First-principles data

PET-MAD-S 1.6+D3(BJ) (machine-learned potential) run on MgScSe2I (I-4m2) finished: elastic modulus C44 = 13.29 GPa, Poisson's ratio from the Hill-averaged bulk and shear moduli = 0.348, longitudinal wave speed c_L in a polycrystal = 4.022 km s⁻¹, polycrystalline shear wave velocity = 1.940 km s⁻¹, θ_D from elastic constants = 211.4 K
GW (G0W0@LDA) run on wurtzite SiGe (P63mc), +2.4% biaxial strain in the (11-20) plane (remark: doubtful: the step to a band edge, which was taken from another method's bands, may not hold here) finished: calculated smallest valence-to-conduction band gap at the same k-point = 0.653 eV
PBE+U run on NaTl2CrF6 (Fm-3m) finished: magnetic moment per atom = 0.30 Bohr magnetons per atom
HSEsol run on InGaO3 (R3c) finished: calculated smallest valence-to-conduction band gap at the same k-point = 3.096 eV; vs observed: InGaO3 (β-Ga2O3 type, C2/m): band gap = 3.3 eV (approximate)
PBEsol run on Ge2P2Te, sheet, -1.2% biaxial strain in its plane finished: DOS within ~0.2 eV of E_F = 0.352 states/eV per atom, elastic strain energy = 3.722 meV per atom, average in-plane stress (tensile positive) = -2.186 N/m
PBEsol run on GaAlN2 (P4/mmm) finished: ρ = 5.840 g/cm3, avg. NN distance r_NN = 2.069 Å, lattice constant a = 2.926 Å, c-axis lattice parameter = 4.142 Å, average of the 6 shortest interatomic distances from the Ga site = 2.070 Å
r2SCAN+D3(BJ) run on Zr2As3PS12 (Pm), +2.25% shear strain between [001] and [010] finished: static relative permittivity = 10.6
GLLB-SC run on rock-salt SrSe, +1.2% uniaxial strain along [001] (remark: doubtful) finished: effective mass of electrons = 0.41 m0
MACE-MPA-0 (machine-learned potential) run on CdBeSeTe (P3m1) finished: ΔH_f = -0.43 eV atom⁻¹
PET-OMAD-S (machine-learned potential) run on Sc2GaAl2N5 (R3m) (remark: without LO-TO splitting) finished: highest phonon wavenumber at q = 0 (without LO–TO splitting) = 775 cm-1
r2SCAN run on Ba3Al2Sn2 (Immm), +0.8% biaxial strain in the (001) plane finished: DOS within ~0.2 eV of E_F = 0.323 states/eV per atom, elastic strain energy = 0.876 meV per atom, ⟨σ_∥⟩ (tension positive) = 0.573 GPa
WC run on NdPd2Si2 (I4/mmm) finished: DOS within ~0.2 eV of E_F = 3.334 states/eV per atom, spin polarisation in the vicinity of the Fermi level = 80.54 %, highest spin moment of any atom = 3.181 μB